Calculated properties

## PtNi2In4 (R-3m)
SevenNet-l3i5 (machine-learned potential) results
enthalpy of formation: -0.2 eV per atom

## NbIr2Al (Fm-3m, No. 225)
r²SCAN results
enthalpy of formation: -0.6 eV per atom

## Sc2AuIn (P4/mmm, No. 123)
RPA@r²SCAN results
enthalpy of formation: -0.6 eV per atom

## ordered SrTe0.25Se0.75 (P4/mmm, No. 123)
HSE results
enthalpy of formation: -2.2 eV per atom

## FrKScAgCl6 (F-43m, No. 216)
GGA-PBEsol results
enthalpy of formation: -1.8 eV per atom

## Pb3ZrNb2O9 (Cm, No. 8)
LAK results
remark: doubtful: it includes the strain energy of another functional's geometry
enthalpy of formation: -2.4 eV per atom

## Na2CeN2 (P-3m1)
r²SCAN results
enthalpy of formation: -0.8 eV per atom

## LuAuTe2 (R-3m)
HSE results
remark: doubtful: it includes the strain energy of another functional's geometry
enthalpy of formation: -0.8 eV per atom